formula, method, "log₁₀(k_−1/s⁻¹), reverse step, per site with θ = 1 for each reacting adsorbate, T = 300 °C", log10 of the probability of reaction per surface impingement from the gas at 300 °C
the reaction Ti(N(CH3)2)3(Cp)* → Ti(CH3NCH2)(N(CH3)2)2(Cp)* + H* on Si-terminated TiSi(210) (axes b < c < a), harmonic transition-state theory on RPBE//rev-vdW-DF2, 8.6, -21.8